Simulation summary

When wz-ZnO:Li,In with 16.7% Li and 16.7% In as percentages of all cation sites (zero external stress, single Zn₃₂Li₈In₈O₄₈ SQS cell, concerted ferroelectric switching via layered hexagonal geometry) is calculated with r²SCAN+rVV10 (remark: this method missed its lab check; real films switch at far lower fields), the E_c,int from the path's maximum slope, forward direction is 7.5 MV/cm and the backward-switching intrinsic E_c, from the steepest gradient of the energy–polarization path is 6.5 MV/cm.

We ran r²SCAN+rVV10 on wz-Al₀.₇₅Sc₀.₂₅N:Zn,Hf with 4.17% Zn and 4.17% Hf as percentages of all cation sites (zero external stress, single Al₃₂Sc₁₂Hf₂Zn₂N₄₈ SQS cell, concerted ferroelectric switching via layered hexagonal geometry) (remark: this method missed its lab check; real films switch at far lower fields) and found that its E_c,int from the path's maximum slope, forward direction is 14.0 MV/cm and its backward-switching intrinsic E_c, from the steepest gradient of the energy–polarization path is 13.2 MV/cm.

When polar orthorhombic (Pca21) ZrO2 ((101) film at -3% biaxial strain, uniform polarization reversal with oxygen crossing the cation planes, through Pbcm) is calculated with r²SCAN+rVV10 (remark: this method missed its lab check; real films switch at far lower fields), the E_c,int from the path's maximum slope, forward direction is 10.7 MV/cm and the backward-switching intrinsic E_c, from the steepest gradient of the energy–polarization path is 10.7 MV/cm.

We ran DFT (r2SCAN) on vacancy-compensated Eu-doped Pca2₁ HfO₂, Eu on 12.5% of cation sites and vacancies on 3.12% of O sites (all stresses relaxed to zero, one SQS model Hf₂₈Eu₄O₆₂, homogeneous (not domain-wall) switching with polar and spacer layers swapped) (remark: the same calculation in r2SCAN+rVV10 missed its lab check; real films switch at far lower fields) and found that its E_c,int from the path's maximum slope, forward direction is 10.4 MV/cm and its backward-switching intrinsic E_c, from the steepest gradient of the energy–polarization path is 2.2 MV/cm.

We ran DFT (r2SCAN) on vacancy-compensated Er-doped Pca2₁ HfO₂, Er on 6.25% of cation sites and vacancies on 1.56% of O sites (biaxially strained (+2%) (001) film, single Hf₃₀Er₂O₆₃ SQS, coherent polarization reversal, O-crossing path through Pbcm (cation planes traversed)) (remark: the same calculation in r2SCAN+rVV10 missed its lab check; real films switch at far lower fields) and found that its E_c,int from the path's maximum slope, forward direction is 18.8 MV/cm and its backward-switching intrinsic E_c, from the steepest gradient of the energy–polarization path is 18.4 MV/cm.

We ran DFT (PBEsol) on ZrO₂ in the polar orthorhombic Pca2_1 structure with N substituted on 3.12% and F on 3.12% of the anion sites (crossing pathway (O through the cation planes, via Pbcm), uniform ferroelectric switching in a Zr₃₂O₆₀N₂F₂ supercell at zero stress) (remark: the same calculation in r2SCAN+rVV10 missed its lab check; real films switch at far lower fields) and found that its E_c,int from the path's maximum slope, forward direction is 14.9 MV/cm and its backward-switching intrinsic E_c, from the steepest gradient of the energy–polarization path is 14.4 MV/cm.

We ran DFT (LDA) on wurtzite-type BeO with zinc substituted on 25% of the cation sites (zero external stress, single Be₃₆Zn₁₂O₄₈ SQS cell, concerted ferroelectric switching via layered hexagonal geometry) (remark: the same calculation in r2SCAN+rVV10 missed its lab check; real films switch at far lower fields) and found that its E_c,int from the path's maximum slope, forward direction is 43.2 MV/cm and its backward-switching intrinsic E_c, from the steepest gradient of the energy–polarization path is 41.2 MV/cm.

We ran DFT (r2SCAN) on vacancy-compensated Gd-doped Pca2₁ HfO₂, Gd on 6.25% of cation sites and vacancies on 1.56% of O sites (film orientation (111), biaxial strain +1%, one Hf₃₀Gd₂O₆₃ SQS, switching path: uniform, via tetragonal) (remark: the same calculation in r2SCAN+rVV10 missed its lab check; real films switch at far lower fields) and found that its E_c,int from the path's maximum slope, forward direction is 12.9 MV/cm and its backward-switching intrinsic E_c, from the steepest gradient of the energy–polarization path is 12.0 MV/cm.

We ran DFT (LDA) on polar orthorhombic (Pca21) HfO2 with N on 3.12% of the anion sites and F on 3.12% of the anion sites (stress-free, Hf32O60N2F2 cell, uniform polarization reversal through the tetragonal structure) (remark: the same calculation in r2SCAN+rVV10 missed its lab check; the tetragonal structure is distorted; real films switch at far lower fields) and found that its E_c,int from the path's maximum slope, forward direction is 20.9 MV/cm and its backward-switching intrinsic E_c, from the steepest gradient of the energy–polarization path is 20.9 MV/cm.

We ran DFT (LDA) on wurtzite-type Zn₀.₆₇Mg₀.₃₃O with beryllium substituted on 4.17% of the cation sites (zero external stress, single Zn₃₀Mg₁₆Be₂O₄₈ SQS cell, concerted ferroelectric switching via layered hexagonal geometry) (remark: the same calculation in r2SCAN+rVV10 missed its lab check; real films switch at far lower fields) and found that its E_c,int from the path's maximum slope, forward direction is 14.2 MV/cm and its backward-switching intrinsic E_c, from the steepest gradient of the energy–polarization path is 13.6 MV/cm.

We ran r²SCAN+rVV10 on wurtzite GaN with Mg on 16.7% of the cation sites and Hf on 16.7% of the cation sites ((0001) film at -2% biaxial strain, one quasi-random Ga32Mg8Hf8N48 cell, uniform polarization reversal through the layered hexagonal structure) (remark: this method missed its lab check; real films switch at far lower fields) and found that its E_c,int from the path's maximum slope, forward direction is 35.9 MV/cm and its backward-switching intrinsic E_c, from the steepest gradient of the energy–polarization path is 36.2 MV/cm.

When polar orthorhombic (Pca21) Hf0.5Zr0.5O2 with Sr on 3.12% of the cation sites and compensating vacancies on 1.56% of the O sites ((111) film at +2% biaxial strain, one quasi-random Zr16Hf15SrO63 cell, uniform polarization reversal with oxygen crossing the cation planes, through Pbcm) is calculated with DFT (r2SCAN) (remark: the same calculation in r2SCAN+rVV10 missed its lab check; real films switch at far lower fields), the E_c,int from the path's maximum slope, forward direction is 18.4 MV/cm and the backward-switching intrinsic E_c, from the steepest gradient of the energy–polarization path is 16.8 MV/cm.

When vacancy-compensated Lu-doped Pca2₁ ZrO₂, Lu on 6.25% of cation sites and vacancies on 1.56% of O sites (film orientation (001), biaxial strain -2%, one Zr₃₀Lu₂O₆₃ SQS, switching path: uniform, via tetragonal) is calculated with DFT (LDA) (remark: the same calculation in r2SCAN+rVV10 missed its lab check; real films switch at far lower fields), the E_c,int from the path's maximum slope, forward direction is 10.2 MV/cm and the backward-switching intrinsic E_c, from the steepest gradient of the energy–polarization path is 9.9 MV/cm.

We ran DFT (PBEsol) on vacancy-compensated Ba-doped Pca2₁ Hf₀.₅Zr₀.₅O₂, Ba on 3.12% of cation sites and vacancies on 1.56% of O sites (biaxially strained (-2%) (001) film, single Zr₁₆Hf₁₅BaO₆₃ SQS, coherent polarization reversal, O-crossing path through Pbcm (cation planes traversed)) (remark: the same calculation in r2SCAN+rVV10 missed its lab check; real films switch at far lower fields) and found that its E_c,int from the path's maximum slope, forward direction is 17.8 MV/cm and its backward-switching intrinsic E_c, from the steepest gradient of the energy–polarization path is 20.1 MV/cm.

We ran DFT (PBEsol) on vacancy-compensated Mg-doped Pca2₁ Hf₀.₅Zr₀.₅O₂, Mg on 6.25% of cation sites and vacancies on 3.12% of O sites (film orientation (001), biaxial strain -2%, one Hf₁₅Zr₁₅Mg₂O₆₂ SQS, switching path: uniform, via tetragonal) (remark: the same calculation in r2SCAN+rVV10 missed its lab check; real films switch at far lower fields) and found that its E_c,int from the path's maximum slope, forward direction is 7.8 MV/cm and its backward-switching intrinsic E_c, from the steepest gradient of the energy–polarization path is 6.9 MV/cm.

When polar orthorhombic (Pca21) ZrO₂ with Zn on 3.12% of the cation sites and W on 3.12% of the cation sites (unstressed, one Zr₃₀ZnWO₆₄ SQS, uniform polarization inversion, SA-type oxygen displacement across the cation planes, Pbcm structure on the path) is calculated with DFT (LDA) (remark: the same calculation in r2SCAN+rVV10 missed its lab check; real films switch at far lower fields), the E_c,int from the path's maximum slope, forward direction is 14.2 MV/cm and the backward-switching intrinsic E_c, from the steepest gradient of the energy–polarization path is 14.2 MV/cm.

We ran r²SCAN+rVV10 on vacancy-compensated Zn-doped Pca2₁ Hf₀.₅Zr₀.₅O₂, Zn on 3.12% of cation sites and vacancies on 1.56% of O sites (film orientation (001), biaxial strain -2%, one Zr₁₆Hf₁₅ZnO₆₃ SQS, switching path: uniform, via tetragonal) (remark: this method missed its lab check; real films switch at far lower fields) and found that its E_c,int from the path's maximum slope, forward direction is 12.2 MV/cm and its backward-switching intrinsic E_c, from the steepest gradient of the energy–polarization path is 10.3 MV/cm.

When vacancy-compensated, anion-doped Pca2₁ Hf₀.₅Zr₀.₅O₂ with N on 3.12% of anion sites and 1.56% of O sites empty ((111) film with ε_xx = ε_yy = +2% in the film plane, one Hf₁₆Zr₁₆O₆₁N₂ SQS supercell, homogeneous reversal, former spacer layers carrying the polarization afterwards and former polar layers acting as spacers) is calculated with DFT (r2SCAN) (remark: the same calculation in r2SCAN+rVV10 missed its lab check; real films switch at far lower fields), the E_c,int from the path's maximum slope, forward direction is 8.1 MV/cm and the backward-switching intrinsic E_c, from the steepest gradient of the energy–polarization path is 4.8 MV/cm.

When wz-AlN:Ca,Ti with 16.7% Ca and 16.7% Ti as percentages of all cation sites (-3% biaxially strained (0001) film, disorder represented by a single Al₃₂Ca₈Ti₈N₄₈ SQS, concerted polarization flip through the flat-layered hexagonal structure) is calculated with DFT (PBEsol) (remark: the same calculation in r2SCAN+rVV10 missed its lab check; real films switch at far lower fields), the E_c,int from the path's maximum slope, forward direction is 44.6 MV/cm and the backward-switching intrinsic E_c, from the steepest gradient of the energy–polarization path is 45.8 MV/cm.

We ran DFT (r2SCAN) on vacancy-compensated Er-doped Pca2₁ ZrO₂, Er on 6.25% of cation sites and vacancies on 1.56% of O sites (biaxially strained (-2%) (001) film, single Zr₃₀Er₂O₆₃ SQS, coherent polarization reversal, O-crossing path through Pbcm (cation planes traversed)) (remark: the same calculation in r2SCAN+rVV10 missed its lab check; real films switch at far lower fields) and found that its E_c,int from the path's maximum slope, forward direction is 18.0 MV/cm and its backward-switching intrinsic E_c, from the steepest gradient of the energy–polarization path is 16.5 MV/cm.

When polar orthorhombic (Pca21) HfO2 with La on 6.25% of the cation sites and compensating vacancies on 1.56% of the O sites ((111) film at +2% biaxial strain, one quasi-random Hf30La2O63 cell, uniform polarization reversal with the polar and spacer layers swapping roles) is calculated with DFT (r2SCAN) (remark: the same calculation in r2SCAN+rVV10 missed its lab check; another path to the same state is lower; real films switch at far lower fields), the E_c,int from the path's maximum slope, forward direction is 8.4 MV/cm and the backward-switching intrinsic E_c, from the steepest gradient of the energy–polarization path is 10.1 MV/cm.

When polar orthorhombic (Pca21) HfO₂ with Y on 6.25% of the cation sites and W on 3.12% of the cation sites (σ = 0, Hf₂₉Y₂WO₆₄ SQS (one configuration), homogeneous P reversal through P4_2/nmc) is calculated with DFT (LDA) (remark: the same calculation in r2SCAN+rVV10 missed its lab check; real films switch at far lower fields), the E_c,int from the path's maximum slope, forward direction is 16.2 MV/cm and the backward-switching intrinsic E_c, from the steepest gradient of the energy–polarization path is 15.6 MV/cm.

We ran DFT (r2SCAN) on wurtzite Al₀.₇₅Sc₀.₂₅N doped with Si (6.25% of cation sites), charge-compensated by cation vacancies (2.08% of cation sites) (-3% biaxially strained (0001) film, disorder represented by a single Al₃₂Sc₁₂Si₃N₄₈ SQS, concerted polarization flip through the flat-layered hexagonal structure) (remark: the same calculation in r2SCAN+rVV10 missed its lab check; real films switch at far lower fields) and found that its E_c,int from the path's maximum slope, forward direction is 40.0 MV/cm and its backward-switching intrinsic E_c, from the steepest gradient of the energy–polarization path is 40.5 MV/cm.

We ran DFT (PBEsol) on polar orthorhombic (Pca21) Hf0.25Zr0.75O2 with Ge on 3.12% of the cation sites (stress-free, one quasi-random Zr24Hf7GeO64 cell, uniform polarization reversal with the polar and spacer layers swapping roles) (remark: the same calculation in r2SCAN+rVV10 missed its lab check; another path to the same state is lower; real films switch at far lower fields) and found that its E_c,int from the path's maximum slope, forward direction is 14.0 MV/cm and its backward-switching intrinsic E_c, from the steepest gradient of the energy–polarization path is 14.3 MV/cm.

When polar orthorhombic (Pca21) Hf0.5Zr0.5O2 ((011) film at -1% biaxial strain, one quasi-random Hf16Zr16O64 cell, uniform polarization reversal with the polar and spacer layers swapping roles) is calculated with DFT (LDA) (remark: the same calculation in r2SCAN+rVV10 missed its lab check; real films switch at far lower fields), the E_c,int from the path's maximum slope, forward direction is 13.9 MV/cm and the backward-switching intrinsic E_c, from the steepest gradient of the energy–polarization path is 13.9 MV/cm.

When wurtzite AlN with Zn on 16.7% of the cation sites and Si on 16.7% of the cation sites ((0001) film at -1% biaxial strain, one quasi-random Al32Zn8Si8N48 cell, uniform polarization reversal through the layered hexagonal structure) is calculated with DFT (PBEsol) (remark: the same calculation in r2SCAN+rVV10 missed its lab check; real films switch at far lower fields), the E_c,int from the path's maximum slope, forward direction is 43.7 MV/cm and the backward-switching intrinsic E_c, from the steepest gradient of the energy–polarization path is 44.7 MV/cm.

When polar orthorhombic (Pca21) HfO2 with Y on 6.25% of the cation sites and Nb on 6.25% of the cation sites ((001) film at 0% biaxial strain, one quasi-random Hf28Y2Nb2O64 cell, uniform polarization reversal through the tetragonal structure) is calculated with DFT (r2SCAN) (remark: the same calculation in r2SCAN+rVV10 missed its lab check; real films switch at far lower fields), the E_c,int from the path's maximum slope, forward direction is 14.1 MV/cm and the backward-switching intrinsic E_c, from the steepest gradient of the energy–polarization path is 15.2 MV/cm.

When polar orthorhombic (Pca21) HfO₂ with Sr on 6.25% of the cation sites and Ta on 12.5% of the cation sites (σ = 0, Hf₂₆Ta₄Sr₂O₆₄ SQS (one configuration), homogeneous P reversal through P4_2/nmc) is calculated with DFT (r2SCAN) (remark: the same calculation in r2SCAN+rVV10 missed its lab check; real films switch at far lower fields), the E_c,int from the path's maximum slope, forward direction is 11.4 MV/cm and the backward-switching intrinsic E_c, from the steepest gradient of the energy–polarization path is 14.6 MV/cm.

When vacancy-compensated Ba-doped Pca2₁ Hf₀.₅Zr₀.₅O₂, Ba on 6.25% of cation sites and vacancies on 3.12% of O sites (biaxially strained (0%) (111) film, single Hf₁₅Zr₁₅Ba₂O₆₂ SQS, coherent polarization reversal, O-crossing path through Pbcm (cation planes traversed)) is calculated with DFT (LDA) (remark: the same calculation in r2SCAN+rVV10 missed its lab check; real films switch at far lower fields), the E_c,int from the path's maximum slope, forward direction is 19.0 MV/cm and the backward-switching intrinsic E_c, from the steepest gradient of the energy–polarization path is 17.1 MV/cm.

We ran r²SCAN+rVV10 on wurtzite GaN with P on 2.08% of the anion sites (stress-free, Ga48PN47 cell, uniform polarization reversal through the layered hexagonal structure) (remark: this method missed its lab check; real films switch at far lower fields) and found that its E_c,int from the path's maximum slope, forward direction is 39.2 MV/cm and its backward-switching intrinsic E_c, from the steepest gradient of the energy–polarization path is 38.9 MV/cm.

When vacancy-compensated Cr-doped Pca2₁ HfO₂, Cr on 12.5% of cation sites and vacancies on 3.12% of O sites (unstressed, one Hf₂₈Cr₄O₆₂ SQS, uniform polarization inversion, SA-type oxygen displacement across the cation planes, Pbcm structure on the path) is calculated with DFT (r2SCAN) (remark: the same calculation in r2SCAN+rVV10 missed its lab check; includes an atom's hop to another site; real films switch at far lower fields), the E_c,int from the path's maximum slope, forward direction is 23.0 MV/cm and the backward-switching intrinsic E_c, from the steepest gradient of the energy–polarization path is 24.1 MV/cm.

When wurtzite Zn0.67Mg0.33O with Sr on 4.17% of the cation sites (stress-free, one quasi-random Zn30Mg16Sr2O48 cell, uniform polarization reversal through the layered hexagonal structure) is calculated with r²SCAN+rVV10 (remark: this method missed its lab check; real films switch at far lower fields), the E_c,int from the path's maximum slope, forward direction is 11.6 MV/cm and the backward-switching intrinsic E_c, from the steepest gradient of the energy–polarization path is 12.4 MV/cm.